First-principles data

LDA run on BAlAsSb (P3m1) finished: ΔHf = 0.35 eV atom⁻¹
PBE+D3 run on ordered In₀.₅Ga₀.₅P₀.₆₂₅As₀.₃₇₅ (Cm, monoclinic) (remark: doubtful: it includes the strain energy of another functional's geometry) finished: ΔHf = -0.31 eV atom⁻¹
PBE+U run on Gd3Pd5Ga (Imma) finished: ΔHf = -0.85 eV atom⁻¹
GGA-PBE run on ordered Si₀.₇₅Ge₀.₂₅O₂ (C2/m, monoclinic) finished: ΔHf = -2.35 eV atom⁻¹
WC run on NbOSe (Cmmm, orthorhombic) (remark: doubtful: it includes the strain energy of another functional's geometry) finished: ΔHf = -1.55 eV atom⁻¹
PET-OMat-S (machine-learned potential) run on ordered CdSe₀.₄Te₀.₆ (R3m, rhombohedral) finished: ΔHf = -0.51 eV atom⁻¹
PET-OMat-S (machine-learned potential) run on Ga₄Ni (I4/mmm, tetragonal) finished: ΔHf = -0.15 eV atom⁻¹
GGA-PBE run on In₁₃Au₆Fe₃Sr₄ (P6̄m2, hexagonal) finished: ΔHf = -0.28 eV atom⁻¹
PET-OMat-S (machine-learned potential) run on CoPd₅GeSi₂ (Amm2, orthorhombic) finished: ΔHf = -0.55 eV atom⁻¹
GGA-PBE run on Co₃Cr₃B (Fd3̄m, cubic) finished: ΔHf = 0.10 eV atom⁻¹
LDA run on Cu₃SbS₄ (I4̄3m, cubic) (remark: doubtful: it includes the strain energy of another functional's geometry) finished: ΔHf = 0.28 eV atom⁻¹; vs experimental value: Cu3SbS4 (I-42m): formation enthalpy = -200 kJ/mol (298 K, EMF)
SCAN run on WZrSi₄ (F222, orthorhombic) (remark: doubtful: it includes the strain energy of another functional's geometry) finished: ΔHf = -0.30 eV atom⁻¹